Formula & Symmetry & Case & Method & Result \\
\hline
monoclinic SrAlSiN3 & Cc & - & a learned potential, on slabs that it relaxed and DFT didn't & ⟨γ⟩_Wulff (MLIP-relaxed slabs, not DFT-relaxed) 2.07 J/m²; Wulff area fraction of the main facet family from slabs relaxed with a machine-learning potential but not with DFT 19 %; equilibrium morphology flatness from MLFF-optimised slabs without DFT re-optimisation 1.244; elongation of the Wulff polyhedron based on surface slabs relaxed by a machine-learned force field instead of DFT 1.11; sphericity of the equilibrium crystal shape from slabs relaxed with a machine-learning potential rather than DFT 0.94 \\
monoclinic Sc6GeS3 & P2_1/m & - & a learned potential, on slabs that it relaxed and DFT didn't & ⟨γ⟩_Wulff (MLIP-relaxed slabs, not DFT-relaxed) 1.20 J/m²; Wulff area fraction of the main facet family from slabs relaxed with a machine-learning potential but not with DFT 18 %; equilibrium morphology flatness from MLFF-optimised slabs without DFT re-optimisation 1.06; elongation of the Wulff polyhedron based on surface slabs relaxed by a machine-learned force field instead of DFT 1.02; sphericity of the equilibrium crystal shape from slabs relaxed with a machine-learning potential rather than DFT 0.93 \\
defect chalcopyrite ZnIn2Te4 & - & - & a learned potential, on slabs that it relaxed and DFT didn't & ⟨γ⟩_Wulff (MLIP-relaxed slabs, not DFT-relaxed) 0.56 J/m²; Wulff area fraction of the main facet family from slabs relaxed with a machine-learning potential but not with DFT 38 %; equilibrium morphology flatness from MLFF-optimised slabs without DFT re-optimisation 1; elongation of the Wulff polyhedron based on surface slabs relaxed by a machine-learned force field instead of DFT 1.06; sphericity of the equilibrium crystal shape from slabs relaxed with a machine-learning potential rather than DFT 0.95 \\
NiOsO4 & Cmmm & face: (3 1 1) & a learned potential, on slabs that it relaxed and DFT didn't & ⟨γ⟩_Wulff (MLIP-relaxed slabs, not DFT-relaxed) 1.20 J/m²; Wulff area fraction of the main facet family from slabs relaxed with a machine-learning potential but not with DFT 41 %; equilibrium morphology flatness from MLFF-optimised slabs without DFT re-optimisation 1.04; elongation of the Wulff polyhedron based on surface slabs relaxed by a machine-learned force field instead of DFT 1.29; sphericity of the equilibrium crystal shape from slabs relaxed with a machine-learning potential rather than DFT 0.90; A({311})/A_total in the Wulff construction (slabs relaxed by MLIP only, not DFT) 41 % \\
hexagonal CaRh6Si4 & P-6m2 & - & a learned potential, on slabs that it relaxed and DFT didn't & ⟨γ⟩_Wulff (MLIP-relaxed slabs, not DFT-relaxed) 2.31 J/m²; Wulff area fraction of the main facet family from slabs relaxed with a machine-learning potential but not with DFT 41 %; equilibrium morphology flatness from MLFF-optimised slabs without DFT re-optimisation 1.04; elongation of the Wulff polyhedron based on surface slabs relaxed by a machine-learned force field instead of DFT 1; sphericity of the equilibrium crystal shape from slabs relaxed with a machine-learning potential rather than DFT 0.97 \\
yavapaiite-type BaGe(PO4)2 & - & - & a learned potential, on slabs that it relaxed and DFT didn't & ⟨γ⟩_Wulff (MLIP-relaxed slabs, not DFT-relaxed) 0.87 J/m²; Wulff area fraction of the main facet family from slabs relaxed with a machine-learning potential but not with DFT 56 %; equilibrium morphology flatness from MLFF-optimised slabs without DFT re-optimisation 1.31; elongation of the Wulff polyhedron based on surface slabs relaxed by a machine-learned force field instead of DFT 1.09; sphericity of the equilibrium crystal shape from slabs relaxed with a machine-learning potential rather than DFT 0.859 \\
Ag2SiSe2S & Cmc21 & - & a learned potential, on slabs that it relaxed and DFT didn't & ⟨γ⟩_Wulff (MLIP-relaxed slabs, not DFT-relaxed) 0.34 J/m²; Wulff area fraction of the main facet family from slabs relaxed with a machine-learning potential but not with DFT 46 %; equilibrium morphology flatness from MLFF-optimised slabs without DFT re-optimisation 1.67; elongation of the Wulff polyhedron based on surface slabs relaxed by a machine-learned force field instead of DFT 1.19; sphericity of the equilibrium crystal shape from slabs relaxed with a machine-learning potential rather than DFT 0.83 \\
tetragonal Cs2V5O13 & I4mm & - & a learned potential, on slabs that it relaxed and DFT didn't & ⟨γ⟩_Wulff (MLIP-relaxed slabs, not DFT-relaxed) 0.50 J/m²; Wulff area fraction of the main facet family from slabs relaxed with a machine-learning potential but not with DFT 35 %; equilibrium morphology flatness from MLFF-optimised slabs without DFT re-optimisation 1.17; elongation of the Wulff polyhedron based on surface slabs relaxed by a machine-learned force field instead of DFT 1; sphericity of the equilibrium crystal shape from slabs relaxed with a machine-learning potential rather than DFT 0.93 \\
monoclinic BaMn3O6 & C2/m & - & a learned potential, on slabs that it relaxed and DFT didn't & ⟨γ⟩_Wulff (MLIP-relaxed slabs, not DFT-relaxed) 0.932 J/m²; Wulff area fraction of the main facet family from slabs relaxed with a machine-learning potential but not with DFT 16 %; equilibrium morphology flatness from MLFF-optimised slabs without DFT re-optimisation 1.12; elongation of the Wulff polyhedron based on surface slabs relaxed by a machine-learned force field instead of DFT 1.15; sphericity of the equilibrium crystal shape from slabs relaxed with a machine-learning potential rather than DFT 0.92 \\
orthorhombic V3C & Cmcm & - & a learned potential, on slabs that it relaxed and DFT didn't & ⟨γ⟩_Wulff (MLIP-relaxed slabs, not DFT-relaxed) 3.25 J/m²; Wulff area fraction of the main facet family from slabs relaxed with a machine-learning potential but not with DFT 13 %; equilibrium morphology flatness from MLFF-optimised slabs without DFT re-optimisation 1.187; elongation of the Wulff polyhedron based on surface slabs relaxed by a machine-learned force field instead of DFT 1.03; sphericity of the equilibrium crystal shape from slabs relaxed with a machine-learning potential rather than DFT 0.97 \\
Li2Rh2C & P4/mmm & face: (0 0 1) & a learned potential, on slabs that it relaxed and DFT didn't & ⟨γ⟩_Wulff (MLIP-relaxed slabs, not DFT-relaxed) 1.66 J/m²; Wulff area fraction of the main facet family from slabs relaxed with a machine-learning potential but not with DFT 22 %; equilibrium morphology flatness from MLFF-optimised slabs without DFT re-optimisation 1.62; elongation of the Wulff polyhedron based on surface slabs relaxed by a machine-learned force field instead of DFT 1; sphericity of the equilibrium crystal shape from slabs relaxed with a machine-learning potential rather than DFT 0.93; A({001})/A_total in the Wulff construction (slabs relaxed by MLIP only, not DFT) 22.2 % \\
orthorhombic RbGe3As3 & Pnma & - & a learned potential, on slabs that it relaxed and DFT didn't & ⟨γ⟩_Wulff (MLIP-relaxed slabs, not DFT-relaxed) 0.53 J/m²; Wulff area fraction of the main facet family from slabs relaxed with a machine-learning potential but not with DFT 33 %; equilibrium morphology flatness from MLFF-optimised slabs without DFT re-optimisation 1.72; elongation of the Wulff polyhedron based on surface slabs relaxed by a machine-learned force field instead of DFT 1.015; sphericity of the equilibrium crystal shape from slabs relaxed with a machine-learning potential rather than DFT 0.88 \\
tetragonal RuNbO4 & I4_1md & - & a learned potential, on slabs that it relaxed and DFT didn't & ⟨γ⟩_Wulff (MLIP-relaxed slabs, not DFT-relaxed) 1.506 J/m²; Wulff area fraction of the main facet family from slabs relaxed with a machine-learning potential but not with DFT 52 %; equilibrium morphology flatness from MLFF-optimised slabs without DFT re-optimisation 1; elongation of the Wulff polyhedron based on surface slabs relaxed by a machine-learned force field instead of DFT 1.28; sphericity of the equilibrium crystal shape from slabs relaxed with a machine-learning potential rather than DFT 0.90 \\
ZnAl2O4 spinel & - & - & a learned potential, on slabs that it relaxed and DFT didn't & ⟨γ⟩_Wulff (MLIP-relaxed slabs, not DFT-relaxed) 2.05 J/m²; Wulff area fraction of the main facet family from slabs relaxed with a machine-learning potential but not with DFT 44 %; equilibrium morphology flatness from MLFF-optimised slabs without DFT re-optimisation 1; elongation of the Wulff polyhedron based on surface slabs relaxed by a machine-learned force field instead of DFT 1; sphericity of the equilibrium crystal shape from slabs relaxed with a machine-learning potential rather than DFT 0.925 \\
LiInSi2O6 pyroxene & - & face: (1 1 -1) & a learned potential, on slabs that it relaxed and DFT didn't & ⟨γ⟩_Wulff (MLIP-relaxed slabs, not DFT-relaxed) 1.229 J/m²; Wulff area fraction of the main facet family from slabs relaxed with a machine-learning potential but not with DFT 57 %; equilibrium morphology flatness from MLFF-optimised slabs without DFT re-optimisation 1.01; elongation of the Wulff polyhedron based on surface slabs relaxed by a machine-learned force field instead of DFT 1.3; sphericity of the equilibrium crystal shape from slabs relaxed with a machine-learning potential rather than DFT 0.88; {11−1} Wulff area fraction, from slabs optimized with a machine-learned interatomic potential rather than DFT 20 % \\
layered perovskite Sr2RuO4 & - & face: (0 0 1) & a learned potential, on slabs that it relaxed and DFT didn't & ⟨γ⟩_Wulff (MLIP-relaxed slabs, not DFT-relaxed) 1.09 J/m²; Wulff area fraction of the main facet family from slabs relaxed with a machine-learning potential but not with DFT 41 %; equilibrium morphology flatness from MLFF-optimised slabs without DFT re-optimisation 1.31; elongation of the Wulff polyhedron based on surface slabs relaxed by a machine-learned force field instead of DFT 1; sphericity of the equilibrium crystal shape from slabs relaxed with a machine-learning potential rather than DFT 0.87; A({001})/A_total in the Wulff construction (slabs relaxed by MLIP only, not DFT) 41.1 % \\
hexagonal InTaS2 & P-6m2 & - & a learned potential, on slabs that it relaxed and DFT didn't & ⟨γ⟩_Wulff (MLIP-relaxed slabs, not DFT-relaxed) 0.87 J/m²; Wulff area fraction of the main facet family from slabs relaxed with a machine-learning potential but not with DFT 33 %; equilibrium morphology flatness from MLFF-optimised slabs without DFT re-optimisation 2.143; elongation of the Wulff polyhedron based on surface slabs relaxed by a machine-learned force field instead of DFT 1; sphericity of the equilibrium crystal shape from slabs relaxed with a machine-learning potential rather than DFT 0.88 \\
hexagonal SrSi4O9 & P-6c2 & face: (1 1 2) & a learned potential, on slabs that it relaxed and DFT didn't & ⟨γ⟩_Wulff (MLIP-relaxed slabs, not DFT-relaxed) 1.57 J/m²; Wulff area fraction of the main facet family from slabs relaxed with a machine-learning potential but not with DFT 57 %; equilibrium morphology flatness from MLFF-optimised slabs without DFT re-optimisation 1.11; elongation of the Wulff polyhedron based on surface slabs relaxed by a machine-learned force field instead of DFT 1; sphericity of the equilibrium crystal shape from slabs relaxed with a machine-learning potential rather than DFT 0.94; A({112})/A_total in the Wulff construction (slabs relaxed by MLIP only, not DFT) 0.00 % \\
orthorhombic YWB4 & Pbam & - & a learned potential, on slabs that it relaxed and DFT didn't & ⟨γ⟩_Wulff (MLIP-relaxed slabs, not DFT-relaxed) 2.92 J/m²; Wulff area fraction of the main facet family from slabs relaxed with a machine-learning potential but not with DFT 33 %; equilibrium morphology flatness from MLFF-optimised slabs without DFT re-optimisation 1.03; elongation of the Wulff polyhedron based on surface slabs relaxed by a machine-learned force field instead of DFT 1.036; sphericity of the equilibrium crystal shape from slabs relaxed with a machine-learning potential rather than DFT 0.95 \\
monoclinic Ni3O(OH)4 & C2/m & - & a learned potential, on slabs that it relaxed and DFT didn't & ⟨γ⟩_Wulff (MLIP-relaxed slabs, not DFT-relaxed) 0.57 J/m²; Wulff area fraction of the main facet family from slabs relaxed with a machine-learning potential but not with DFT 30 %; equilibrium morphology flatness from MLFF-optimised slabs without DFT re-optimisation 1.21; elongation of the Wulff polyhedron based on surface slabs relaxed by a machine-learned force field instead of DFT 1.5; sphericity of the equilibrium crystal shape from slabs relaxed with a machine-learning potential rather than DFT 0.86 \\
MnCo5Ga4 & R-3m & - & a learned potential, on slabs that it relaxed and DFT didn't & ⟨γ⟩_Wulff (MLIP-relaxed slabs, not DFT-relaxed) 2.15 J/m²; Wulff area fraction of the main facet family from slabs relaxed with a machine-learning potential but not with DFT 40 %; equilibrium morphology flatness from MLFF-optimised slabs without DFT re-optimisation 1.03; elongation of the Wulff polyhedron based on surface slabs relaxed by a machine-learned force field instead of DFT 1; sphericity of the equilibrium crystal shape from slabs relaxed with a machine-learning potential rather than DFT 0.94 \\
orthorhombic MnAl6 & Cmcm & face: (1 1 0) & a learned potential, on slabs that it relaxed and DFT didn't & ⟨γ⟩_Wulff (MLIP-relaxed slabs, not DFT-relaxed) 1.50 J/m²; Wulff area fraction of the main facet family from slabs relaxed with a machine-learning potential but not with DFT 34 %; equilibrium morphology flatness from MLFF-optimised slabs without DFT re-optimisation 1.04; elongation of the Wulff polyhedron based on surface slabs relaxed by a machine-learned force field instead of DFT 1.03; sphericity of the equilibrium crystal shape from slabs relaxed with a machine-learning potential rather than DFT 0.98; A({110})/A_total in the Wulff construction (slabs relaxed by MLIP only, not DFT) 2 % \\
orthorhombic Ta7S12 & Pnnm & - & a learned potential, on slabs that it relaxed and DFT didn't & ⟨γ⟩_Wulff (MLIP-relaxed slabs, not DFT-relaxed) 1.17 J/m²; Wulff area fraction of the main facet family from slabs relaxed with a machine-learning potential but not with DFT 30 %; equilibrium morphology flatness from MLFF-optimised slabs without DFT re-optimisation 1.37; elongation of the Wulff polyhedron based on surface slabs relaxed by a machine-learned force field instead of DFT 1.04; sphericity of the equilibrium crystal shape from slabs relaxed with a machine-learning potential rather than DFT 0.94 \\
Sr2NiMoO6 & I4/m & - & a learned potential, on slabs that it relaxed and DFT didn't & ⟨γ⟩_Wulff (MLIP-relaxed slabs, not DFT-relaxed) 1.27 J/m²; Wulff area fraction of the main facet family from slabs relaxed with a machine-learning potential but not with DFT 21 %; equilibrium morphology flatness from MLFF-optimised slabs without DFT re-optimisation 1; elongation of the Wulff polyhedron based on surface slabs relaxed by a machine-learned force field instead of DFT 1.03; sphericity of the equilibrium crystal shape from slabs relaxed with a machine-learning potential rather than DFT 0.97 \\